Calculated properties

r2SCAN+rVV10 predicts that Ru3YB2 [#191] has a shear modulus of 114 GPa and a Young's modulus of 297 GPa.
DFT-r2SCAN gives Y12Co6Si [Im-3] a density of 5.36 g/cm³, an energy above competing phases of 47 meV/atom, a cohesive energy of 4.48 eV/atom and a states at Fermi level of 0.52 per eV per atom.
r2SCAN+U gives Li6Ni9(PO4)8 [P-1] a volume of 10.0 Å³/atom.
r2SCAN+rVV10 gives ilmenite NaSbO3 [R-3] a density of 5.01 g/cm³, an energy above competing phases of -75 meV/atom and a cohesive energy of 4.33 eV/atom. When NaSbO3 (R-3) is measured, the density is 4.8 g/cm³ (powder, commercial grade, about 95% pure).
DFT-r2SCAN gives SrBi3 [Pm-3m] a volume of 32.2 Å³/atom.
r2SCAN+rVV10 predicts that V_Se× in HfTl2Se3 [#11] (μ_Se at the Se-rich limit) has a formation energy of 2.92 eV.
DFT-r2SCAN predicts that V_Cu× in BeCu2GeTe4 [#82] (μ_Cu at the Cu-rich limit) has a formation energy of 0.24 eV.
HSEsol predicts that Hg3Cd8GeS12 [P1] has a volume of 24.9 Å³/atom.
r2SCAN+rVV10 gives V_Se× in Cd5SeS4 [#160] (μ_Se at the Se-rich limit) a formation energy of 2.45 eV.
DFT-r2SCAN predicts that PrLu8Y7O32 [#8] has a density of 7.33 g/cm³ and an energy above competing phases of 23 meV/atom.
DFT-HSE06 gives BaTi6O13 [P-1] a computed band gap of 4.31 eV.
DFT-r2SCAN predicts that Ho4TeSe3 [P63/mmc] has a density of 8.68 g/cm³, an energy above competing phases of 2 meV/atom and a states at Fermi level of 0.35 per eV per atom.